First-principles data

r2SCAN+rVV10 gives Na2Sn3Te6 (space group C2/m) a formation energy per atom of -0.46 eV per atom.
r2SCAN+rVV10 predicts that K8OBr3Cl3 (space group R-3m, no. 166) has a formation energy per atom of -1.93 eV per atom.
r2SCAN gives LaAuZnP2 (space group P3m1) a formation energy per atom of -0.85 eV per atom.
r2SCAN+rVV10 predicts that C24H20N2O12 (space group P-1) has a formation energy per atom of -0.48 eV per atom.